r2SCAN meta-GGA run on rutile germanium dioxide, Pt(Ge), most stable configuration of each charge state (remark: not checked against measurements) finished: V_rel (q = 0) = 5.1 Å3, biaxial strain coefficient of the formation energy, (001) plane, tensile strain positive, charge state q = 0 = -47 meV/%, strain derivative of the defect formation energy under uniaxial tension along [100], charge state 0 = -12 meV/%
HSE06 hybrid DFT run on m-hafnium oxide, Ta(Hf)-Nᵢ complex, most stable configuration of each charge state (remark: the pair may not be bound; not checked against measurements) finished: relaxation volume (charge state +2, electron reservoir at the VBM) = -1.5 Å3, V_rel (q = +2, E_F = CBM) = -1.4 Å3, dΔE_f/dε for (001) in-plane biaxial strain (positive in tension), q = +2, ε_F = 0 at the VBM = 11 meV/%, dE_f/dε (uniaxial stress ∥ [100], tensile ε > 0, q = +2, E_F = E_VBM) = 71 meV/%
HSE06 hybrid DFT run on cuprite (cuprous oxide), Zn(Cu)-Hᵢ complex, most stable configuration of each charge state (remark: not checked against measurements) finished: relaxation volume (charge state -1, electron reservoir at the VBM) = -2.0 Å3, V_rel (q = -1, E_F = CBM) = -5.9 Å3
DD-r2SCAN run on diamond (carbon), Be(C)-O(C) complex, most stable configuration of each charge state finished: relaxation volume (charge state -1, electron reservoir at the VBM) = 5.6 Å3, V_rel (q = -1, E_F = CBM) = 4.7 Å3, biaxial strain coefficient of the defect formation energy ((001) plane, tensile positive), lowest value over all orientations, charge state -1, Fermi energy at the valence-band edge = -325 meV/%, largest (most positive) strain derivative of the formation energy among defect orientations, (001) biaxial tension, charge state -1, Fermi level at the valence band maximum = -223 meV/%, strain derivative of the defect formation energy for uniaxial stress along [110] (tensile strain positive), charge state -1, E_F at the VBM, minimum over defect orientations = -256 meV/%, formation energy change per unit tensile strain under [110] uniaxial stress, highest value over orientations, q = -1, E_F at the valence band maximum = -65 meV/%